Computed values

Compound & Space group & System & Theory & Remark & Result \\
\hline
Ti2Si3C5 & I-4m2, tetragonal & Ta at the Ti position, 1 in 10 & r2SCAN+D3(BJ) & doubtful & net spin magnetization integrated over the cell 0.091 μB; largest local magnetic moment (spin contribution) 0.005 μB \\
PtAl8 & I4/mmm, tetragonal & Ir at the Pt position, 1 in 8 & r2SCAN+rVV10 & - & ΔE_sub 0.06 eV \\
SnGe9Si6 & R3m, rhombohedral & neutral Ge-site vacancy (site 5 of 9), 48-atom cell, from the pure elements & DFT-LDA & doubtful: it includes the strain energy of another functional's geometry & defect formation energy 2.64 eV \\
MgGeAs2 & I-42d & - & evGW0@r2SCAN & - & theoretical widest band gap in the vicinity of the Fermi level 1.424 eV; theoretical occupied-unoccupied gap 1.424 eV \\
CaY2Al9 & R-3m & W substituting for Ca, 1 in 4 & BEEF-vdW & doubtful & ΔE_sub 2.61 eV \\
(111) Sc6In2O surface & Fm-3m, cubic & 5.1 Å film & SevenNet-l3i5 (machine-learned potential) & - & surface energy 0.96 J/m2 \\
Ni4AuS8 & F-43m, cubic & In at the Au position, 1 in 4 & PBEsol+DMFT & - & max. long-lived d moment (PM state) 0.154 μB; largest equal-time local magnetic moment of any d shell 1.131 μB \\
NbW & Amm2 & - & DFT (r2SCAN) & - & atomic volume 16.8 Å3/atom \\
In2AlNAs2 & I-4m2 & - & r2SCAN+D3(BJ) & - & E_f -0.23 eV per atom \\
Ga4BNP4 & R3m, rhombohedral & Mg at the Ga position (site 4 of 4), 1 in 12 & DFT (r2SCAN) & - & a-axis length 3.592 Å; cell parameter along the c axis 44.90 Å; average nearest-neighbor distance at the 4-coordinate dopant site 2.335 Å; volume change per atom 0.387 % \\
Zr2ZnN & Cmcm & (100) surface, 8.1 Å film & r2SCAN+SOC & - & surface energy 2.10 J/m2 \\
Nb2WMo8 & C2/m & (100) surface, 7.8 Å film & hybrid DFT (HSE06) & - & work function φ 3.91 eV \\